Simulation summary

Formula & System & Method & Remark & N$_{unpaired}$ (q = 0) & N$_{unpaired}$ (q = -1) \\
\hline
CdI2-type HfS$_2$ & Al$_\text{Hf}$ & r2SCAN+rVV10 with HSE06 band edges & further charges may be stable & 1 & 0.00 \\